Calculated properties

ZrBe2 [P6/mmm], (10-11) surface by r2SCAN+rVV10 → γ_surf 2.0 J m⁻²
tolovkite (IrSbS) by a search for surface states (r2SCAN) → calculated intrusion of empty surface bands into the bulk gap 0.62 eV, calculated band gap narrowing due to occupied surface states 0.46 eV, calculated total extent of surface states into the band gap 1.08 eV
(110)-oriented CuAl2-type FeGe2 surface, slab: large by r2SCAN → ΔE_OH* (r2SCAN) -0.30 eV
AlAuLu [Pnma, No. 62], neutral aluminum vacancy by r2SCAN → total magnetic moment change ΔM upon vacancy formation 0.00 μ_B